{"formula": "CsNa₃P₄O₁₂·4H₂O", "sg": "Imm2", "xc": "r2SCAN shifted to the HSE06 gap", "onset of direct absorption at 1 per μm [eV]": 7.54, "calculated onset above band gap [eV]": 0.50, "onset of direct absorption at 10 per μm [eV]": 8.81, "direct absorption at 589 nm [per μm]": 0.00, "efficiency of an ideal solar cell 0.5 μm thick by direct absorption [%]": 0.0}
{"formula": "C₁₂H₁₂NO₂P", "sg": "P2₁", "xc": "r2SCAN+rVV10 shifted to the HSE06 gap", "onset of direct absorption at 1 per μm [eV]": 4.94, "calculated onset above band gap [eV]": 0.02, "onset of direct absorption at 10 per μm [eV]": 5.30, "direct absorption at 589 nm [per μm]": 0.00, "efficiency of an ideal solar cell 0.5 μm thick by direct absorption [%]": 0.0}
{"formula": "O₆Ti₂Zr", "sg": "P1", "xc": "r2SCAN shifted to the HSE06 gap", "onset of direct absorption at 1 per μm [eV]": 4.47, "calculated onset above band gap [eV]": 0.09, "onset of direct absorption at 10 per μm [eV]": 4.75, "direct absorption at 589 nm [per μm]": 0.00, "efficiency of an ideal solar cell 0.5 μm thick by direct absorption [%]": 0.0}
{"formula": "Cl₃FMnTl₂", "sg": "Immm", "xc": "r2SCAN+U+rVV10 shifted to the HSE06 gap", "onset of direct absorption at 1 per μm [eV]": 3.73, "calculated onset above band gap [eV]": 0.30, "onset of direct absorption at 10 per μm [eV]": 4.73, "direct absorption at 589 nm [per μm]": 0.00, "efficiency of an ideal solar cell 0.5 μm thick by direct absorption [%]": 0.8}
{"formula": "hexagonal Gd₂O₂S", "xc": "r2SCAN shifted to the HSE06 gap", "onset of direct absorption at 1 per μm [eV]": 4.62, "calculated onset above band gap [eV]": 0.53, "onset of direct absorption at 10 per μm [eV]": 5.09, "direct absorption at 589 nm [per μm]": 0.00, "efficiency of an ideal solar cell 0.5 μm thick by direct absorption [%]": 0.0}
{"formula": "BaF₁₂Sb₂", "sg": "P-1", "xc": "r2SCAN+rVV10 shifted to the HSE06 gap", "onset of direct absorption at 1 per μm [eV]": 7.51, "calculated onset above band gap [eV]": 0.13, "onset of direct absorption at 10 per μm [eV]": 7.95, "direct absorption at 589 nm [per μm]": 0.00, "efficiency of an ideal solar cell 0.5 μm thick by direct absorption [%]": 0.0}
{"formula": "Li2SO4·H2O", "sg": "P21", "xc": "r2SCAN shifted to the HSE06 gap", "onset of direct absorption at 1 per μm [eV]": 8.71, "calculated onset above band gap [eV]": 1.01, "onset of direct absorption at 10 per μm [eV]": 9.60, "direct absorption at 589 nm [per μm]": 0.00, "efficiency of an ideal solar cell 0.5 μm thick by direct absorption [%]": 0.0}
{"formula": "C₁₂H₈CuN₄S₂", "sg": "C2/c", "xc": "r2SCAN+rVV10 shifted to the HSE06 gap", "onset of direct absorption at 1 per μm [eV]": 3.00, "calculated onset above band gap [eV]": 0.03, "onset of direct absorption at 10 per μm [eV]": 4.64, "direct absorption at 589 nm [per μm]": 0.00, "efficiency of an ideal solar cell 0.5 μm thick by direct absorption [%]": 3.1}
{"formula": "CrLiO₄Tl", "sg": "P6₃", "xc": "r2SCAN shifted to the HSE06 gap", "onset of direct absorption at 1 per μm [eV]": 3.86, "calculated onset above band gap [eV]": 0.13, "onset of direct absorption at 10 per μm [eV]": 4.00, "direct absorption at 589 nm [per μm]": 0.00, "efficiency of an ideal solar cell 0.5 μm thick by direct absorption [%]": 0.1}
{"formula": "HfLa₂O₅", "sg": "Pnma", "xc": "r2SCAN shifted to the HSE06 gap", "onset of direct absorption at 1 per μm [eV]": 5.52, "calculated onset above band gap [eV]": 0.23, "onset of direct absorption at 10 per μm [eV]": 6.12, "direct absorption at 589 nm [per μm]": 0.00, "efficiency of an ideal solar cell 0.5 μm thick by direct absorption [%]": 0.0}
{"formula": "CuF₄K₂", "sg": "Cmce", "xc": "r2SCAN shifted to the HSE06 gap", "onset of direct absorption at 1 per μm [eV]": 4.67, "calculated onset above band gap [eV]": 0.03, "onset of direct absorption at 10 per μm [eV]": 4.67, "direct absorption at 589 nm [per μm]": 0.00, "efficiency of an ideal solar cell 0.5 μm thick by direct absorption [%]": 0.0}
{"formula": "CaCl₈Pb₂Sn", "sg": "P2/m", "xc": "r2SCAN shifted to the HSE06 gap + SOC", "onset of direct absorption at 1 per μm [eV]": 3.47, "calculated onset above band gap [eV]": 0.31, "onset of direct absorption at 10 per μm [eV]": 3.82, "direct absorption at 589 nm [per μm]": 0.00, "efficiency of an ideal solar cell 0.5 μm thick by direct absorption [%]": 1.3}
{"formula": "Ba3MgPa2O9", "sg": "P-3m1", "xc": "r2SCAN shifted to the HSE06 gap + SOC", "onset of direct absorption at 1 per μm [eV]": 5.31, "calculated onset above band gap [eV]": 0.60, "onset of direct absorption at 10 per μm [eV]": 6.04, "direct absorption at 589 nm [per μm]": 0.00, "efficiency of an ideal solar cell 0.5 μm thick by direct absorption [%]": 0.0}
{"formula": "FrRbAt2", "sg": "R-3m", "xc": "r2SCAN+rVV10 shifted to the HSE06 gap", "onset of direct absorption at 1 per μm [eV]": 3.85, "calculated onset above band gap [eV]": 0.02, "onset of direct absorption at 10 per μm [eV]": 4.72, "direct absorption at 589 nm [per μm]": 0.00, "efficiency of an ideal solar cell 0.5 μm thick by direct absorption [%]": 0.2}
{"formula": "CsGaO₄Ti", "sg": "Cm", "xc": "r2SCAN shifted to the HSE06 gap", "onset of direct absorption at 1 per μm [eV]": 5.76, "calculated onset above band gap [eV]": 0.13, "onset of direct absorption at 10 per μm [eV]": 6.23, "direct absorption at 589 nm [per μm]": 0.00, "efficiency of an ideal solar cell 0.5 μm thick by direct absorption [%]": 0.0}
{"formula": "Rb2TlMgF5", "sg": "Immm", "xc": "r2SCAN shifted to the HSE06 gap", "onset of direct absorption at 1 per μm [eV]": 6.12, "calculated onset above band gap [eV]": 0.50, "onset of direct absorption at 10 per μm [eV]": 6.15, "direct absorption at 589 nm [per μm]": 0.00, "efficiency of an ideal solar cell 0.5 μm thick by direct absorption [%]": 0.0}
{"formula": "Cl₆FeTlY", "sg": "C2", "xc": "r2SCAN+U+rVV10 shifted to the HSE06 gap", "onset of direct absorption at 1 per μm [eV]": 4.58, "calculated onset above band gap [eV]": 0.81, "onset of direct absorption at 10 per μm [eV]": 5.41, "direct absorption at 589 nm [per μm]": 0.00, "efficiency of an ideal solar cell 0.5 μm thick by direct absorption [%]": 0.0}
{"formula": "C17H19IrOS", "sg": "P-1", "xc": "r2SCAN+rVV10 shifted to the HSE06 gap", "onset of direct absorption at 1 per μm [eV]": 2.95, "calculated onset above band gap [eV]": 0.01, "onset of direct absorption at 10 per μm [eV]": 3.61, "direct absorption at 589 nm [per μm]": 0.00, "efficiency of an ideal solar cell 0.5 μm thick by direct absorption [%]": 3.2}
{"formula": "CaF₆Na₂Pb", "sg": "R3", "xc": "r2SCAN shifted to the HSE06 gap", "onset of direct absorption at 1 per μm [eV]": 6.18, "calculated onset above band gap [eV]": 0.01, "onset of direct absorption at 10 per μm [eV]": 6.58, "direct absorption at 589 nm [per μm]": 0.00, "efficiency of an ideal solar cell 0.5 μm thick by direct absorption [%]": 0.0}
{"formula": "LiBaVCl6", "sg": "P312", "xc": "r2SCAN+U+rVV10 shifted to the HSE06 gap", "onset of direct absorption at 1 per μm [eV]": 3.15, "calculated onset above band gap [eV]": 0.27, "onset of direct absorption at 10 per μm [eV]": 4.56, "direct absorption at 589 nm [per μm]": 0.00, "efficiency of an ideal solar cell 0.5 μm thick by direct absorption [%]": 1.5}
{"formula": "LiNa₃O₆Tc₂", "sg": "C2/m", "xc": "r2SCAN shifted to the HSE06 gap", "onset of direct absorption at 1 per μm [eV]": 3.60, "calculated onset above band gap [eV]": 0.09, "onset of direct absorption at 10 per μm [eV]": 3.66, "direct absorption at 589 nm [per μm]": 0.00, "efficiency of an ideal solar cell 0.5 μm thick by direct absorption [%]": 0.9}
{"formula": "Bi₂O₁₂S₃", "sg": "C2/c", "xc": "r2SCAN shifted to the HSE06 gap + SOC", "onset of direct absorption at 1 per μm [eV]": 4.90, "calculated onset above band gap [eV]": 0.01, "onset of direct absorption at 10 per μm [eV]": 4.99, "direct absorption at 589 nm [per μm]": 0.00, "efficiency of an ideal solar cell 0.5 μm thick by direct absorption [%]": 0.0}
{"formula": "Ca₅MgS₆", "sg": "C2/m", "xc": "r2SCAN shifted to the HSE06 gap", "onset of direct absorption at 1 per μm [eV]": 4.44, "calculated onset above band gap [eV]": 0.90, "onset of direct absorption at 10 per μm [eV]": 4.56, "direct absorption at 589 nm [per μm]": 0.00, "efficiency of an ideal solar cell 0.5 μm thick by direct absorption [%]": 0.0}
{"formula": "K₂O₆PaSb", "sg": "P4/mmm", "xc": "r2SCAN shifted to the HSE06 gap", "onset of direct absorption at 1 per μm [eV]": 4.76, "calculated onset above band gap [eV]": 0.76, "onset of direct absorption at 10 per μm [eV]": 4.88, "direct absorption at 589 nm [per μm]": 0.00, "efficiency of an ideal solar cell 0.5 μm thick by direct absorption [%]": 0.0}